With PET-OMAD-S (machine-learned potential), we obtain for Mg3AsCl3 (Pm) a bulk modulus B of 18 GPa. With HSE12s, we obtain for RhAgNiAl5 (P3m1) an average DOS within approximately ±0.2 eV of the Fermi level of 0.197 states/eV per atom. Calculations on RbAuF6 (R-3) with rSCAN (remark: doubtful) yield an electron effective mass m* of 4.59 mₑ. With HSE, we obtain for Ca3CdS4 (Pmmm) an average volume per atom of 22.5 A^3/atom.